Computed values

[PET-MAD-S 1.6 (machine-learned potential)] RbSrRhF6 (P312): elastic stiffness constant C44 = 25.59 GPa, Poisson's ratio (Voigt–Reuss–Hill average) = 0.361, vL (polycrystal) = 4.196 km/s, transverse wave speed cT in a polycrystalline solid = 1.959 km/s, ΘD (elastic) = 254.1 K
[DFT-LDA] MgAuIn (F-43m): average DOS within approximately ±0.2 eV of the Fermi level = 0.381 states/eV per atom, average electron speed at the Fermi level = 10.95 10⁵ m/s, modulus of rigidity (Hill average) = 23.06 GPa, Young's modulus E in the Hill approximation = 63.16 GPa, elastic stiffness constant C11 = 109.1 GPa, elastic stiffness constant C12 = 66.30 GPa
[r2SCAN meta-GGA] Sr2ZnCdO2Se2 (Cm), keeping the Sr2ZnCdO2Te2 lattice (remark: without LO-TO splitting): highest Γ-point phonon frequency = 469 cm^-1
[r2SCAN meta-GGA] CuPt-ordered In2AsSb: bulk elastic modulus = 49 GPa